Calculated properties

Task: estimate the r2SCAN result for a (10-11) slab of hexagonal ZrTaN$_2$ (P6$_3$/mmc).
Answer: surface energy per unit area 1.95 J/m2

Q: What does r2SCAN give for a (1 1 0) slab of tetragonal ScAl$_2$Ge (I4/mmm)?
A: The surface energy per unit area is 1.16 J/m2.